Simulation summary

## Rb2Sr2IrO6 (C2/m, #12), Ir-193 Moessbauer spectrometry
r2SCAN results
Ir isomer shift relative to Ir metal: 0.69 mm/s

## Sc3Ir2Pt (P4/mmm, #123), Ir-193 Moessbauer spectrometry
r2SCAN results
Ir isomer shift relative to Ir metal: 1.23 mm/s

## AuIrSe4 (P2/m, #10), Ir-193 Moessbauer spectrometry
r2SCAN results
Ir isomer shift relative to Ir metal: -0.73 mm/s

## BaLaIr (R-3m, #166), Ir-193 Moessbauer spectrometry
r²SCAN+rVV10 results
Ir isomer shift relative to Ir metal: 3.45 mm/s

## Y3IrSn (Cmcm, #63), Ir-193 Moessbauer spectrometry
r2SCAN results
Ir isomer shift relative to Ir metal: 3.28 mm/s

## La2Mg4IrAu (Amm2, #38), Ir-193 Moessbauer spectrometry
r2SCAN results
Ir isomer shift relative to Ir metal: 1.52 mm/s

## Sr2IrCu3Sn4 (P-4m2, #115), Ir-193 Moessbauer spectrometry
r2SCAN results
Ir isomer shift relative to Ir metal: -0.19 mm/s

## MgIrSb (F-43m, #216), Ir-193 Moessbauer spectrometry
r2SCAN results
Ir isomer shift relative to Ir metal: 0.20 mm/s
Ir quadrupole splitting: 0.00 mm/s